Simulation summary

Formula & Case & Method & Remark & C-Si distance in the transition state (breaking bond) [Å] & Magnitude of the transition state's imaginary frequency (rigid slab) [cm-1] & Net Bader charge on the adsorbate in the transition state [e] & Zero-point correction to the forward barrier [eV] \\
\hline
bond scission in SiCl$_3$CH$_2$CHCH$_2$* to give CH$_2$CHCH$_2$* and SiCl$_3$* on NiSi(010) with a mixed Ni–Si termination (axis convention b < a < c) & - & rev-vdW-DF2 & DFT didn't follow the whole path & 2.03 & 56 & -1.39 & -0.06 \\
elementary step SiH$_3$CH$_3$* → CH$_3$* + SiH$_3$* on the Si-terminated tetragonal WSi$_2$(112) slab bearing 12.9 O per nm² & 1.24 nm² cell & rev-vdW-DF2 & the surface itself rearranges; the layer rearranges into a higher form than its reference, and a lower one may exist; may include a further rebuilding of the surface & 2.52 & 237 & -0.13 & -0.04 \\
the reaction SiCH3* → CH3* + Si* on Ni-terminated δ-Ni2Si(100) (axes b < a < c) precovered with 2.9 PF3 per nm² & 1.05 nm² cell & rev-vdW-DF2 & - & 2.31 & 191 & 0.30 & -0.06 \\
SiI$_2$CH$_3$* → CH$_3$* + SiI$_2$* on the Mo/Si-terminated tetragonal MoSi$_2$(110) surface & - & rev-vdW-DF2 & - & 2.27 & 309 & -0.59 & -0.05 \\
surface step Si(CH$_3$)$_2$(CHCH$_2$)* → Si(CH$_3$)$_2$* + CH$_2$CH* on aluminum/copper-terminated θ-CuAl$_2$(101) & - & rev-vdW-DF2 & - & 2.79 & 49 & -0.60 & -0.02 \\